Computed values

Calculations on tetragonal AsBa$_2$BiCa$_2$S in #107 (at the lattice parameters of Ba$_2$Ca$_2$SbBiS) with r2SCAN yield a hole conductivity effective mass (directional harmonic mean) of 0.306 m0.
Calculations on Mg2GeO4 in Fd-3m (at 7.5 GPa) with PBEsol (remark: doubtful) yield a hole conductivity effective mass (directional harmonic mean) of 0.902 m0.
With BLYP+D3(BJ), we obtain for triclinic B$_3$LiS$_5$ in #1 a hole conductivity effective mass (directional harmonic mean) of 1.758 m0.
Calculations on monoclinic C$_6$Cl$_4$O$_2$ in #14 (P = 3 GPa) with rVV10 yield a hole conductivity effective mass (directional harmonic mean) of 1.599 m0.
Calculations on monoclinic Cd$_4$O$_8$SiSn in #10 (P = 4.5 GPa) with LAK yield a hole conductivity effective mass (directional harmonic mean) of 5.735 m0.
With HSE06, we obtain for HgBi2O4 in C2/m (remark: doubtful) a hole conductivity effective mass (directional harmonic mean) of 3.480 m0.
Calculations on Li3LaAs2 in P-3m1 with MGGAC yield a hole conductivity effective mass (directional harmonic mean) of 0.530 m0.
With r²SCAN+D3(BJ), we obtain for trigonal GaIn$_7$S$_4$Se$_4$ in #156 (ε$_{biax}$ = +1.5% in the (0001) plane) a hole conductivity effective mass (directional harmonic mean) of 0.297 m0, an energy relative to the unstrained structure of 3.388 meV/atom and a ⟨σ$_∥$⟩ (tension positive) of 1.338 GPa.
With GLLB-SC, we obtain for monoclinic C$_3$Si$_2$ in #12 (uniaxial strain ∥ [100]: +1%) a hole conductivity effective mass (directional harmonic mean) of 0.432 m0.
With TASK, we obtain for CO2-III in Cmce a hole conductivity effective mass (directional harmonic mean) of 3.597 m0.
With PBEsol, we obtain for K4Pt2Te3Se in Cm (+1.6% biaxial strain in the (100) plane) (remark: doubtful) a hole conductivity effective mass (directional harmonic mean) of 1.454 m0.
Calculations on orthorhombic Ag$_2$GeTe$_3$ in #36 with r2SCAN (remark: doubtful: the gap is so narrow that the bands may be inverted) yield a hole conductivity effective mass (directional harmonic mean) of 0.251 m0.
With r²SCAN+SOC, we obtain for orthorhombic Au$_2$PRbSe$_4$ in #23 (ε$_{biax}$ = +2.25% in the (001) plane) a hole conductivity effective mass (directional harmonic mean) of 0.855 m0, an energy relative to the unstrained structure of 4.257 meV/atom and a ⟨σ$_∥$⟩ (tension positive) of 1.004 GPa.
With LDA, we obtain for rhombohedral ordered In$_{0.6}$Al$_{0.4}$P in #160 (ε$_{biax}$ = -3% in the (11$\bar{2}$0) plane) a hole conductivity effective mass (directional harmonic mean) of 0.244 m0.
With BEEF-vdW, we obtain for r-boron nitride in #160 (P = 6 GPa) (remark: doubtful) a hole conductivity effective mass (directional harmonic mean) of 0.939 m0.
Calculations on monoclinic CdPb$_4$Te$_5$ in #12 with r2SCAN yield a hole conductivity effective mass (directional harmonic mean) of 0.170 m0.
Calculations on triclinic C$_6$H$_{12}$N$_2$S$_4$ in #2 (P = 1 GPa) with rVV10 yield a hole conductivity effective mass (directional harmonic mean) of 1.758 m0.
With LDA, we obtain for trigonal BGaN$_2$ in #156 (ε$_{biax}$ = +2% in the (0001) plane) a hole conductivity effective mass (directional harmonic mean) of 0.713 m0, an energy relative to the unstrained structure of 11.36 meV/atom and a ⟨σ$_∥$⟩ (tension positive) of 10.41 GPa.
Calculations on Hg3MgS2Se2 in Cmm2 with r2SCAN yield a hole conductivity effective mass (directional harmonic mean) of 0.177 m0 and a median optical transition energy of 3.802 eV.
Calculations on orthorhombic Al$_2$Ga$_2$InP$_5$ in #21 with r2SCAN yield a hole conductivity effective mass (directional harmonic mean) of 0.292 m0 and an E − E(I$\bar{4}$m2 ordering) of -4.382 meV/atom.
Calculations on Sc4In3N7 in I4/mmm (at 3 GPa) with PBEsol yield a hole conductivity effective mass (directional harmonic mean) of 0.481 m0 and a median optical transition energy of 4.864 eV.
With PBEsol+SOC, we obtain for tetragonal ClLaO$_4$Sb$_2$ in #123 a hole conductivity effective mass (directional harmonic mean) of 0.745 m0.
With r2SCAN, we obtain for tetragonal BeCdSe$_2$ in #122 a hole conductivity effective mass (directional harmonic mean) of 0.414 m0, a shear modulus (VRH average) of 29.63 GPa, an aggregate Young's modulus Y (VRH) of 77.08 GPa, a single-crystal elastic constant C11 of 97.15 GPa and a single-crystal elastic constant C12 of 52.47 GPa.
Calculations on LiNbO3-type magnesium titanium trioxide (uniaxial strain ∥ [1$\bar{1}$00]: +1.5%) with r²SCAN+rVV10 yield a hole conductivity effective mass (directional harmonic mean) of 2.017 m0.